First-principles data

rev-vdW-DF2 predicts that Mo₂S₃Te₅W₂ in Pm, monoclinic has a formation energy of -0.42 eV atom⁻¹.

rev-vdW-DF2 predicts that a 2D slab of NbO₂ (-1.6% uniaxial strain along the shortest lattice vector) (remark: doubtful: the cells may differ in a second way, such as a distortion that only some of them made, so their differences needn't come from the stated change) has a work function Φ of 7.65 eV.

As measured, O5Ta2 (phase not stated) has a formation enthalpy of -2100 kJ/mol (298 K). LDA gives O₅Ta₂ in Pmmn, orthorhombic a formation energy of -3.23 eV atom⁻¹.

GFN1-xTB (tight binding) predicts that AsGa₂P in Cmm2, orthorhombic (under uniaxial strain of -1% in the [100] direction) has a cell volume per atom of 23.1 Å^3/atom.